DFT results

transition-state theory on r2SCAN+rVV10 run on organosilicate glass (SiCOH) with two methyl groups to three Si (modelled as Si27C18O45H54), reaction Si-O + HCl → Si-Cl + H-O of one molecule with one Si-O bond, at one 1.62 Å bond picked as typical, with the attacked Si bonded to 3 O and 1 C, and the leaving O to 2 Si at an angle of 150° to the bond (remark: not checked against measurements; the glass is a bond-switching model; rough, as the saddle's unstable mode wasn't resolved; no tunnelling or back reaction) finished: log10 of the prefactor in s⁻¹ (including the zero-point term, 25 °C) = 10.6, log10 of the rate constant in s⁻¹ (once the molecule is beside the bond, 400 °C) = -1.4, log10 of the rate per bond in s⁻¹ (in equilibrium with the gas at 1 bar, 400 °C) = -5.6, log10 of the prefactor in s⁻¹ (including the zero-point term, 400 °C) = 11.2, log10 of the rate constant in s⁻¹ (once the molecule is beside the bond, 900 °C) = 4.2, log10 of the rate per bond in s⁻¹ (in equilibrium with the gas at 1 bar, 900 °C) = -1.0
transition-state theory on r2SCAN+rVV10 run on low-density non-crystalline SiO2, reaction Si-O + H2O → Si-OH + H-O of one molecule with one Si-O bond, single reaction site picked for a low TS: breaking bond 1.63 Å, first shell of attacked Si 4 O, first shell of leaving O 2 Si, angle at leaving atom 125° (remark: not checked against measurements; the glass is a bond-switching model; no tunnelling or back reaction) finished: log10 of the prefactor in s⁻¹ (including the zero-point term, 25 °C) = 14.6, log10 of the rate constant in s⁻¹ (once the molecule is beside the bond, 400 °C) = 6.4, log10 of the rate per bond in s⁻¹ (in equilibrium with the gas at 1 bar, 400 °C) = 2.1, log10 of the prefactor in s⁻¹ (including the zero-point term, 400 °C) = 13.5, log10 of the rate constant in s⁻¹ (once the molecule is beside the bond, 900 °C) = 9.1, log10 of the rate per bond in s⁻¹ (in equilibrium with the gas at 1 bar, 900 °C) = 3.5
transition-state theory on r2SCAN+rVV10 run on a-SiCN:H with 39 at.% H (modeled as Si36N22C28H54), reaction Si-CH3 + H2O → Si-OH + CH4 of one molecule with one Si-CH3 bond, attack at the Si of one SiN2C2 unit, 1.85 Å bond picked for low final-state energy, leaving C attached to 3 H and 1 Si at 108°, 110° and 114° to this bond (remark: not checked against measurements; the glass is a bond-switching model; no tunnelling or back reaction) finished: log10 of the prefactor in s⁻¹ (including the zero-point term, 900 °C) = 11.8
transition-state theory on r2SCAN+rVV10 run on SiOCN glass (H atomic fraction 11%, model stoichiometry Si40O40N18C10H14), reaction Si-N + H2 → Si-H + H-N of one molecule with one Si-N bond, at a representative 1.77 Å Si–N bond, attacked Si coordinated by 1 O, 2 N and 1 C, leaving N by 3 Si at 107° and 122° to the bond (remark: not checked against measurements; the glass is a bond-switching model; the attacked bond doesn't fully break; no tunnelling or back reaction) finished: log10 of the prefactor in s⁻¹ (including the zero-point term, 900 °C) = 12.5
transition-state theory on r2SCAN+rVV10 run on glassy Hf2Si2O5N2, reaction Si-O + H2O → Si-OH + H-O of one molecule with one Si-O bond, for one 1.59 Å bond taken as typical, with O (linking 1 Si and 1 Hf at 129°) displaced from the attacked Si (4-fold coordinated by O) (remark: not checked against measurements; a learned potential made the glass; other bonds change too; includes the molecule's move from another atom, where it may react more easily; the attacked bond doesn't fully break; no tunnelling or back reaction) finished: log10 of the prefactor in s⁻¹ (including the zero-point term, 25 °C) = 14.3, log10 of the prefactor in s⁻¹ (including the zero-point term, 400 °C) = 13.8, log10 of the prefactor in s⁻¹ (including the zero-point term, 900 °C) = 13.6
transition-state theory on r2SCAN+rVV10 run on low-k organosilicate glass (SiCOH) with a 1:1 CH3:Si ratio (Si22C22O33H66 supercell), reaction Si-CH3 + HF → Si-F + CH4 of one molecule with one Si-CH3 bond, one bond chosen for a low TS, 1.86 Å long, coordination 2 O + 2 C at the attacked Si and 3 H + 1 Si at the leaving C, angles to the bond at that C 110°, 111°, 112° (remark: not checked against measurements; the glass is a bond-switching model; no tunnelling or back reaction) finished: log10 of the prefactor in s⁻¹ (including the zero-point term, 25 °C) = 13.7, log10 of the rate constant in s⁻¹ (once the molecule is beside the bond, 400 °C) = -0.2, log10 of the rate per bond in s⁻¹ (in equilibrium with the gas at 1 bar, 400 °C) = -3.4, log10 of the prefactor in s⁻¹ (including the zero-point term, 400 °C) = 12.9, log10 of the rate constant in s⁻¹ (once the molecule is beside the bond, 900 °C) = 5.1, log10 of the rate per bond in s⁻¹ (in equilibrium with the gas at 1 bar, 900 °C) = 0.6
transition-state theory on r2SCAN+rVV10 run on OSG (SiCOH) with a Si-CH2-Si to Si-O-Si ratio of 1:3 (Si32C16O48H32 cell), reaction Si-O + H2O → Si-OH + H-O of one molecule with one Si-O bond, attack on Si bonded to 2 O and 2 C, cleaving one typical 1.64 Å bond to O that bridges 2 Si at 131° (remark: not checked against measurements; the glass is a bond-switching model; the highest of 2 saddles; rough, as the saddle's unstable mode wasn't resolved; no tunnelling or back reaction) finished: log10 of the prefactor in s⁻¹ (including the zero-point term, 900 °C) = 12.2
transition-state theory on r2SCAN+rVV10 run on non-crystalline SiC hydrogenated to 42 at.% H (cell formula Si40C44H60), reaction Si-C + HF → Si-F + H-C of one molecule with one Si-C bond, one representative site: d(Si–C) = 1.89 Å, attacked Si neighbors 4 C, leaving C neighbors 2 H + 2 Si, ∠Si–C–X = 105°, 107°, 115° from this bond (remark: not checked against measurements; the glass is a bond-switching model; the highest of 2 saddles; a higher saddle may lie on the way; no tunnelling or back reaction) finished: log10 of the prefactor in s⁻¹ (including the zero-point term, 25 °C) = 12.2, log10 of the rate constant in s⁻¹ (once the molecule is beside the bond, 400 °C) = -4.3, log10 of the rate per bond in s⁻¹ (in equilibrium with the gas at 1 bar, 400 °C) = -8.6, log10 of the prefactor in s⁻¹ (including the zero-point term, 400 °C) = 12.2, log10 of the rate constant in s⁻¹ (once the molecule is beside the bond, 900 °C) = 2.7, log10 of the rate per bond in s⁻¹ (in equilibrium with the gas at 1 bar, 900 °C) = -2.3
transition-state theory on r2SCAN+rVV10 run on borosilicate glass (BSG) with 4 B atoms per 15 Si atoms (Si30B8O72 cell), reaction B-O + H2O → B-OH + H-O of one molecule with one B-O bond, at one 1.36 Å bond between the attacked B (bonded to 3 O) and the leaving O (bonded to 1 B and 1 Si, bond angle 141°), selected for its low transition state (remark: not checked against measurements; the glass is a bond-switching model; no tunnelling or back reaction) finished: log10 of the prefactor in s⁻¹ (including the zero-point term, 25 °C) = 14.7, log10 of the rate constant in s⁻¹ (once the molecule is beside the bond, 400 °C) = 7.1, log10 of the rate per bond in s⁻¹ (in equilibrium with the gas at 1 bar, 400 °C) = 2.6, log10 of the prefactor in s⁻¹ (including the zero-point term, 400 °C) = 13.6, log10 of the rate constant in s⁻¹ (once the molecule is beside the bond, 900 °C) = 9.6, log10 of the rate per bond in s⁻¹ (in equilibrium with the gas at 1 bar, 900 °C) = 3.7
transition-state theory on r2SCAN+rVV10 run on a-SiCN:H with 21 at.% H (modeled as Si46N32C26H28), reaction Si-N + NH3 → Si-NH2 + H-N of one molecule with one Si-N bond, at one Si–N bond (1.84 Å) chosen for its low-lying transition state, where the attacked Si has 1 N and 3 C neighbors and the leaving N has 3 Si, at 84° and 132° to the bond (remark: not checked against measurements; the glass is a bond-switching model; rough, as the saddle's unstable mode wasn't resolved; no tunnelling or back reaction) finished: log10 of the prefactor in s⁻¹ (including the zero-point term, 25 °C) = 12.8, log10 of the prefactor in s⁻¹ (including the zero-point term, 400 °C) = 12.7, log10 of the prefactor in s⁻¹ (including the zero-point term, 900 °C) = 12.7
transition-state theory on r2SCAN+rVV10 run on BPSG with an atomic ratio B:P:Si = 3:2:14 (modeled as Si28B6P4O75), reaction Si-O + H2O → Si-OH + H-O of one molecule with one Si-O bond, one typical bond, r = 1.64 Å, θ(Si–O–Si) = 128°, nearest neighbors of attacked Si: 4 O, of leaving O: 2 Si (remark: not checked against measurements; the glass is a bond-switching model; a higher saddle may lie on the way; no tunnelling or back reaction) finished: log10 of the prefactor in s⁻¹ (including the zero-point term, 900 °C) = 11.9
transition-state theory on r2SCAN+rVV10 run on amorphous silicon oxycarbide with 9% C and no H (modelled as Si42C10O64), reaction Si-O + H2 → Si-H + H-O of one molecule with one Si-O bond, at one 1.61 Å bond picked as typical, with the attacked Si bonded to 4 O, and the leaving O to 2 Si at an angle of 129° to the bond (remark: not checked against measurements; the glass is a bond-switching model; the attacked bond doesn't fully break; no tunnelling or back reaction) finished: log10 of the prefactor in s⁻¹ (including the zero-point term, 900 °C) = 12.4
transition-state theory on r2SCAN+rVV10 run on P2O5-SiO2 glass with an atomic ratio Si:P of 8:1 (model composition Si32P4O74), reaction P-O + HCl → P-Cl + H-O of one molecule with one P-O bond, at one 1.58 Å bond between the attacked P (bonded to 4 O) and the leaving O (bonded to 1 P and 1 Si, bond angle 137°), selected for its low transition state (remark: not checked against measurements; the glass is a bond-switching model; other bonds change too; the highest of 2 saddles; no tunnelling or back reaction) finished: log10 of the prefactor in s⁻¹ (including the zero-point term, 25 °C) = 11.5, log10 of the rate constant in s⁻¹ (once the molecule is beside the bond, 400 °C) = 1.0, log10 of the rate per bond in s⁻¹ (in equilibrium with the gas at 1 bar, 400 °C) = -4.9, log10 of the prefactor in s⁻¹ (including the zero-point term, 400 °C) = 11.9, log10 of the rate constant in s⁻¹ (once the molecule is beside the bond, 900 °C) = 5.8, log10 of the rate per bond in s⁻¹ (in equilibrium with the gas at 1 bar, 900 °C) = -0.6